MS-PBEl gives VMoSi3Ge (space group No. 8) (remark: doubtful: it includes the strain energy of another functional's geometry) an enthalpy of formation of -0.34 eV atom⁻¹.

vdW-DF-cx gives TiSiC2 (space group No. 186) (remark: doubtful: it includes the strain energy of another functional's geometry) an enthalpy of formation of -0.14 eV atom⁻¹.

DFT (PBEsol) gives ZnHg3SeTe3 (space group No. 160) an enthalpy of formation of -0.21 eV atom⁻¹.

PET-OMat-S (machine-learned potential) predicts that intermetallic Zr6NiGa2 (space group No. 189) has an enthalpy of formation of -0.42 eV atom⁻¹.